Within rev-vdW-DF2, 2H-MoTe2 (pressure: 1.5 GPa) is found to have an electron effective mass m* of 0.46 m_e.